{"compound": "gas-phase dissociative electron attachment e⁻ + GaCl(NEt2) → GaCl⁻ + NEt2", "method": "ωB97M-V//ωB97X-D3(BJ)", "remark": "not checked against measurements", "0 K thermochemical threshold energy [eV]": 0.57}
{"compound": "gas-phase reaction SiHCl3 + HCl → SiCl4 + H2", "method": "transition-state theory with Eckart tunneling on ωB97M-V//ωB97X-D3(BJ)", "remark": "this method missed its lab check on rates", "log₁₀[k∞(100 °C)/(cm³ molec⁻¹ s⁻¹)]": -38.0, "log₁₀[k∞(200 °C)/(cm³ molec⁻¹ s⁻¹)]": -32.7, "log₁₀[k∞(300 °C)/(cm³ molec⁻¹ s⁻¹)]": -29.3, "log₁₀[k∞(400 °C)/(cm³ molec⁻¹ s⁻¹)]": -26.8}
{"compound": "Ge (Fd-3m) with Bi on 0.781% of the Ge sites (3.4×10²⁰ cm⁻³)", "system": "periodic array of neutral dopants, at the undoped r2SCAN lattice, no spin-orbit coupling, conduction band edge taken at L", "method": "LAK on r²SCAN geometries", "remark": "not checked against measurements", "no. of mobile electrons per dopant atom": 1}
{"compound": "clean InP(111)A-2×2", "system": "reaction Zn(C2H5)2(g) → ZnC2H5* + C2H5* (dissociative adsorption; ZnC2H5 goes to the P atom and C2H5 to the In atom) at two bonded surface atoms (bare In and bare P), 1.80 nm² cell", "method": "r²SCAN+rVV10", "remark": "not checked against measurements", "ΔE_ads before reaction (negative if bound) [eV]": -0.77, "reaction energy with the separated reactants as the zero of energy, to the product [eV]": -2.18}
{"compound": "isolated neutral Ga–Ir diatomic system", "system": "zero of energy at infinitely separated atoms, lowest electronic state obtained", "method": "scalar-relativistic LDA", "remark": "not checked against measurements", "interatomic potential energy U(r) at r = 0.35 Å [eV]": 8246.9, "interatomic potential energy U(r) at r = 0.4 Å [eV]": 5609.1, "interatomic potential energy U(r) at r = 0.45 Å [eV]": 3947.1, "interatomic potential energy U(r) at r = 0.5 Å [eV]": 2833.6, "interatomic potential energy U(r) at r = 0.6 Å [eV]": 1481.8, "interatomic potential energy U(r) at r = 0.7 Å [eV]": 809.5}
{"compound": "amorphous In-Ga oxide (In:Ga = 1:1)", "system": "Ga atom (bonded to 4 O at 1.82 to 1.89 Å) (the higher in coupling of 2 such), defect-free, quenched sample 1", "method": "r2SCAN meta-GGA", "remark": "such values missed their lab check; a learned potential made the glass", "⁷¹Ga QCC (C_Q) [MHz]": 13.5, "asymmetry parameter of the nuclear quadrupole interaction": 0.55}
{"compound": "surface reaction CH2CHCHCCHCH_ads → CHCHCCHCH_ads + CH2_ads over Cu(111)", "method": "harmonic transition-state theory on rev-vdW-DF2", "remark": "this method missed its lab check on barriers; the saddle has no imaginary mode on a rigid slab", "decadic logarithm of the forward rate coefficient in s⁻¹ at 200 °C": -2.4, "decadic logarithm of the forward rate coefficient in s⁻¹ at 300 °C": 0.4, "decadic logarithm of the forward rate coefficient in s⁻¹ at 400 °C": 2.3, "log10(k_rev/s⁻¹) at 300 °C, per site at unit coverages": 10.9}
{"compound": "a-Al2O3 slab with 7.2 surface OH per nm²", "system": "H2 adsorbed on a full inhibitor layer of 1,2,4-triazole (bound by triazole + OH* → C2H2N3* + H2O; 2.7 per nm²), at a gas pressure of 10 Pa, in a 1.11 nm² simulation cell", "method": "transition-state theory on rev-vdW-DF2//r²SCAN+rVV10", "remark": "r2SCAN+rVV10 missed its lab check on layers' densities and losses; one patch of a glass that a learned potential made; the slab has a lower form", "log10(θ) at adsorption-desorption equilibrium for the intact molecule, 250 °C, reactions ignored": -9.5}
{"compound": "second transition state in the aqueous cleavage of the Ge-Ge bond of GeF3-GeH3 (a cluster model of germanium) by HF2⁻", "system": "3 further explicit waters, etchant at 1 mol/L, associative path; at this point: Ge-F forms and H transfer", "method": "B3LYP-D4/C-PCM", "Ge–Ge(leaving group) distance [Å]": 2.438, "absolute value of the imaginary frequency [1/cm]": 142, "interatomic distance r(Ge-F) for the developing bond [Å]": 2.438, "∠(forming bond, bond to LG) [°]": 78}
{"compound": "4H-carborundum", "system": "C_Si–C_i center, 4H polytype, charge +2, Cs symmetry, local vibrational mode: the 3rd highest of 5", "method": "HSE06 at r²SCAN's lattice", "harmonic vibrational wavenumber [1/cm]": 1171}
{"compound": "Ge-alloyed polar Pca2₁ Hf0.25Zr0.75O2 with Ge on 6.25% of cation sites", "system": "cell and ions relaxed to zero stress, single Zr23Hf7Ge2O64 SQS cell, single-domain state, 1 along the long axis, 3 along P measured from the fluorite phase", "method": "DFT-LDA", "remark": "not checked against measurements", "piezoelectric coefficient d33 [pm/V]": -3.0, "piezoelectric coefficient d31 [pm/V]": -2.9, "piezoelectric coefficient d32 [pm/V]": -2.6, "piezoelectric coefficient d15 [pm/V]": -3.6, "piezoelectric coefficient d24 [pm/V]": 12.2, "d33,f piezo coefficient of a clamped thin film (c-axis direction) [pm/V]": -4.79}
{"compound": "Sr2ZrO4 (Ruddlesden-Popper)", "system": "cell relaxed at zero pressure", "method": "DFT (PBEsol)", "remark": "not checked against measurements", "energy relative to 1 perovskite SrZrO3 + 1 rock-salt SrO [meV per formula unit]": 83.4}
{"compound": "monoclinic hafnium dioxide", "space_group": "P21/c", "system": "As_O, Wyckoff 4e, first shell of 3 Hf + 1 O, mean neighbour distance 2.19 Å, at the chemical-potential limit most favourable to the defect (As: -0.22 eV, O: -4.67 eV, zero = pure element)", "method": "r²SCAN with HSE06 band edges", "remark": "not checked against measurements", "formation energy at the VBM for charge state +3 [eV]": -3.75, "formation energy at the VBM for charge state +2 [eV]": -1.26, "formation energy at the VBM for charge state +1 [eV]": 1.41, "formation energy at the VBM for charge state 0 [eV]": 4.88, "formation energy at the VBM for charge state -1 [eV]": 8.32, "midgap formation energy [eV]": 4.25}
{"compound": "2H-WSe2", "space_group": "P63/mmc", "system": "N on Se's site next to interstitial H, 2H polytype, at the measured lattice, charge 0, atom: Se with 3 W at 2.52 to 2.54 Å, 3.2 Å from the defect", "method": "HSE06 ΔSCF on r²SCAN geometries", "remark": "such values missed their lab check, which had only other elements", "Se 3d core-electron binding energy shift (ΔCEBE) relative to the pristine lattice [eV]": -0.04}
{"compound": "gas-phase ion-pair formation e⁻ + Ta(NMe2)5 → Ta(NMe2)4⁺ + NMe2⁻ + e⁻", "method": "PBE0-D3(BJ)//ωB97X-D3(BJ)", "remark": "not checked against measurements", "0 K thermochemical threshold energy [eV]": 6.62}
{"compound": "RhAl", "space_group": "Pm-3m", "system": "N migration by the interstitial mechanism", "method": "RPBE on rescaled r²SCAN geometries", "remark": "not checked against measurements", "activation barrier for 3D migration neglecting zero-point vibrational energy [eV]": 0.12, "3D diffusion barrier with r2SCAN zero-point correction [eV]": 0.11}
{"compound": "hydroxylated m-ZrO2(-111) slab with 4.5 bridge-bonded OH per nm² of surface", "system": "surface O atom (bonded to 2 H and Zr; donating an H bond to Br; 1.0 Å above the adsorbate-free surface's top heavy atom) beside reacted HBr (split into Br (on Zr) and H (on O)), coverage 0.75 × 10¹⁴ cm⁻²", "method": "r²SCAN ΔSCF on r²SCAN+rVV10 geometries", "remark": "its lab check passed, but had no case like this; other products may be lower", "O 1s core-level binding energy (CLBE, from the surface's pre-adsorption vacuum level, aligned to one measured peak) [eV]": 538.37, "ΔBE(O 1s) vs. the substrate peak [eV]": 3.71, "O 1s BE shift from the substrate line (initial-state part only) [eV]": 1.78, "O 1s final-state shift vs. the substrate line [eV]": 1.93}
{"compound": "gaseous TeH(OMe)⁻", "system": "doublet, anion of: hydrido(methoxo)tellurium", "method": "ωB97X-D3(BJ)", "Hirshfeld charge of the tellurium atom [e]": -0.40, "Hirshfeld atomic charge of the terminal H on the Te centre [e]": -0.04, "sum of Hirshfeld atomic charges over the OCH3 ligand [e]": -0.56, "Hirshfeld ρs(Te)": 0.68, "Hirshfeld spin population ρ_spin of the single-atom H substituent on the central Te": 0.01, "integrated spin density on the MeO moiety (Hirshfeld partitioning)": 0.31}
{"compound": "amorphous In-Zn-O with In:Zn = 1:3", "system": "In atom (bonded to 5 O and 1 H; to 6 O without the defect; 1.93 Å from the defect) at an O vacancy holding one H (charge +1; as H on metal; the missing O was bonded to 2 In and 2 Zn; nearest metals In at 2.1 Å, Zn at 2.2 Å, In at 2.5 Å, Zn at 2.7 Å and Zn at 2.7 Å)", "method": "r2SCAN meta-GGA", "remark": "such values missed their lab check, which had only other elements; a learned potential made the glass", "¹¹⁵In NMR quadrupolar coupling parameter C_Q [MHz]": 138, "asymmetry parameter of the nuclear quadrupole interaction": 0.26}
{"compound": "aqueous cleavage of the Ge-Ge bond of Ge(OH)2-Ge on an edge of a ten-atom cage cut from germanium and capped with H, as on a (100) face (a cluster model of germanium) by HF", "system": "3 added explicit waters, c(etchant) = 1 mol/L, along the associative path", "method": "PBE0-D3(BJ)/SMD//B3LYP-D4", "remark": "this method missed its lab check", "free energy of the pre-reaction complex with respect to the isolated reactants at 25 °C [kJ mol⁻¹]": 6.3, "free energy of TS1 with respect to the isolated reactants at 25 °C (Ge–F formation with 2 H transfers) [kJ mol⁻¹]": 69.5, "ΔG(INT1, adduct) at 25 °C relative to separated reactants [kJ mol⁻¹]": 70.2, "Gibbs energy change from the separated reactants to transition state 2 (Ge–Ge bond scission) at 25 °C [kJ mol⁻¹]": 116.9, "ΔG of the second intermediate vs. separated reactants (bond broken, new group bound to the center, 25 °C) [kJ mol⁻¹]": 112.9, "G_rel of intermediate 3 (bond cleaved, new substituent on the central atom, 25 °C, zero at isolated reactants) [kJ mol⁻¹]": 120.9}
{"compound": "the reaction CH3CCH2* → CH3* + CH2C* on N/Ti-terminated TiN(100)", "method": "optB88-vdW//rev-vdW-DF2", "remark": "not checked against measurements", "energy change of the surface reaction, each species adsorbed on its own [eV]": 0.81}
{"compound": "acid attack by aqueous H3O⁺ that hydrolyzes the Si-O bond of the Si oxynitride model cluster Si(NH2)2(OH)-OSiH3", "system": "3 added explicit waters, c(etchant) = 1 mol/L, along the associative path", "method": "ωB97M-V/SMD//B3LYP-D4", "remark": "this method missed its lab check; probably overstates the barrier, as another protonated group would leave first", "ΔG‡(25 °C, largest rise from reactants or any earlier minimum) [kJ mol⁻¹]": 56.2, "log₁₀(k_TST/s⁻¹) per bond (25 °C, [etchant] = 1 M)": 2.9}
{"compound": "hydroxylated β-Ga2O3(010) surface with 5.8 terminal and 5.8 bridging OH groups per nm²", "system": "C atom (in C2H6Ga; bonded to 3 H and Ga; one of 2 alike) of the adsorbed product of the step O-H* + GaMe3 → O-GaMe2* + CH4, coverage 0.73 × 10¹⁴ cm⁻²", "method": "HSE06 ΔSCF on r²SCAN+rVV10 geometries", "remark": "its lab check passed, but had no case like this; the product may have lower forms", "C 1s core-level binding energy (CLBE, from the surface's pre-adsorption vacuum level, aligned to one measured peak) [eV]": 288.54}
{"compound": "gaseous ZrCl3Br⁺", "system": "doublet, cation of: bromotrichlorozirconium", "method": "ωB97X-D3(BJ)", "Hirshfeld charge of the zirconium atom [e]": 0.78, "lowest net atomic charge on Cl from Hirshfeld population analysis [e]": -0.04, "most positive Hirshfeld charge on a single Cl atom [e]": 0.04, "Hirshfeld charge of the bromine atom [e]": 0.26, "Hirshfeld ρs(Zr)": -0.01, "lowest Hirshfeld atomic spin density among the Cl atoms": 0.00}